First-principles data

Crystal & Method & Shortest bond from adsorbate Mo to surface Mo [Å] & Closest C(ads)–Mo(surf) contact [Å] & r$_{max}$(Mo–C), adsorbate-internal bonds [Å] & r$_{max}$(C–C), adsorbate-internal bonds [Å] \\
\hline
Mo(cyclo[CCHCHCHCH])Cp adsorbed on Mo(110) & rev-vdW-DF2 & 2.58 & 2.13 & 2.37 & 1.48 \\